Simulation summary

compound & symmetry & method & remark & heat of formation [eV/atom] \\
\hline
LaLuO3 & Imma & WC & doubtful: it includes the strain energy of another functional's geometry & -3.6 \\
GaAl2B2As5 & R3m & PBEsol & - & 0.0 \\
ReMn2Ga & Fm-3m & r2SCAN & - & 0.1 \\
Zr3HfCN3 & P4/mmm & HSE06 & - & -1.7 \\
FeP2S4 & C2/m & LDA & doubtful: it includes the strain energy of another functional's geometry & -0.2 \\
PNS2Cl6 & Immm & rev-vdW-DF2 & - & -0.4 \\
ordered Mg0.375Zn0.625S0.75Te0.25 & P3m1 & r2SCAN & - & -1.1 \\
Mg3Pt2Al4 & C2/m & r2SCAN & - & -0.6 \\
TiAgF6 & P-1 & SevenNet-0 (machine-learned potential) & doubtful: it relaxed to a cell whose proportions differ from the given one's by over 8% & -2.5 \\
CoPd2Cu3Sn6 & P3m1 & r2SCAN & - & -0.1 \\
ordered Ba0.5Sr0.5ZrO3 & R3m & r2SCAN & - & -3.6 \\
Sc3HfAg4 & P4/mmm & BLYP & - & -0.2 \\